First-principles data

r²SCAN run on Be3WN4 (P-43m, No. 215), temperature: 300 finished: lattice thermal conductivity in its best direction at 300 K by the Boltzmann equation in r2SCAN = 54.41 W/(m K), mean lattice thermal conductivity with one isotope of each element at 300 K by the Boltzmann equation in r2SCAN = 55.78 W/(m K), share of the heat-carrying phonons' scattering that is by four-phonon collisions at 300 K by the Boltzmann equation in r2SCAN = 3.4 %, free path beyond which half of the heat is carried at 300 K by the Boltzmann equation in r2SCAN = 149.6 nm, lattice thermal conductivity along a at 300 K by the Boltzmann equation in r2SCAN = 54.41 W/(m K), lattice thermal conductivity along b at 300 K by the Boltzmann equation in r2SCAN = 54.41 W/(m K)
r²SCAN run on La3MgSb5 (P63/mcm, No. 193) finished: volume = 28.7 Å³ per atom
r²SCAN run on (10-10)-oriented Mo2CrHg3B6P12 surface (P-62m, No. 189), no spin finished: surface energy = 1.52 J/m²
r²SCAN run on (011)-oriented ordered Sn0.5Ge0.5Te surface (P21/m, No. 11) finished: surface energy = 0.19 J/m²
r²SCAN run on Hf2Ir4InSn (P4/mmm, No. 123) finished: volume = 17.1 Å³ per atom
r²SCAN run on MnNiSi4 (P4/mmm, No. 123) (remark: the magnetic order is undecided) finished: largest atomic moment = 1.69 μB, magnetisation = 0.00 T, size of the spin polarisation at Fermi level = 0.00 %, lead of parallel spins over the best other order = -1.2 meV per magnetic atom
r2SCAN+U run on Ca4CrRhV2O12 (P-1, No. 2) (remark: without LO-TO splitting) finished: highest zone-center phonon = 765 cm⁻¹
r²SCAN run on KSb (Pnma, No. 62) finished: magnetic moment = 0.00 μB per atom